First-principles data

| formula | system | theory | remark | core-level Ru 3d5/2 binding energy (from the Fermi level, calibrated to one measured line) [eV] | core-level Ru 3d5/2 binding-energy shift (relative to the substrate's own line) [eV] |
|---|---|---|---|---|---|
| bare Ru(0001) | surface Ru atom (bonded to H and 9 Ru; level with the adsorbate-free surface's top heavy atom; one of 3 alike) beside the adsorbed product of the step N2H4 → NHNH2* + H* (N2H4 dissociates at a bond to H), coverage 0.99 per nm² | RPBE ΔSCF on r2SCAN+rVV10 geometries | the product may have lower forms | 279.69 | -0.30 |